DFT results

With HSE06 on r2SCAN geometries, we obtain for a Zn atom (bonded to 3 O; to 4 O without the defect; 3.27 Å from the defect) at an O vacancy (charge +2; the missing O was bonded to 2 In and 2 Zn; nearest metals In at 2.0 Å, Zn at 2.5 Å, In at 2.6 Å, Zn at 3.1 Å and Zn at 3.3 Å) in InGaZnO4 in a low-density amorphous state at 5.53 g/cm³ (remark: such values missed their lab check; a learned potential made the glass; includes a lasting rearrangement of the glass) a ⁶⁷Zn NMR quadrupolar coupling parameter C_Q of 42.3 MHz.